Computed values

underdense amorphous InGaZnO₄ of density 4.75 g/cm³, Ga atom (bonded to 4 O; 3.04 Å from the defect) at interstitial H (charge -1; as H on metal; nearest metals Ga at 1.6 Å, In at 2.3 Å, Zn at 2.7 Å, Ga at 3.0 Å and Ga at 3.0 Å)
functional: r²SCAN
remark: such values missed their lab check; a learned potential made the glass; usually not the lowest form at this charge; includes a lasting rearrangement of the glass
quadrupole coupling C_Q of ⁷¹Ga: 9.6 MHz
field-gradient asymmetry η: 0.82